Calculated properties

At the DFT (r2SCAN) level, aluminum silicide (Al5Si) in Cm, monoclinic shows an EFG tensor eigenvalue Vzz for Si of 1.46 ×10²¹ V/m² and a Si quadrupolar asymmetry parameter ηQ of 0.31.
At the DFT (r2SCAN) level, V6MnFe in I4/mmm shows an EFG tensor eigenvalue Vzz for Mn of -3.41 ×10²¹ V/m², a Mn quadrupolar asymmetry parameter ηQ of 0.00, a size of the Mn NMR quadrupolar coupling CQ of 27.2 MHz, a highest NQR transition frequency for Mn of 8.17 MHz, an EFG tensor eigenvalue Vzz for Fe of -2.10 ×10²¹ V/m² and a Fe quadrupolar asymmetry parameter ηQ of 0.00.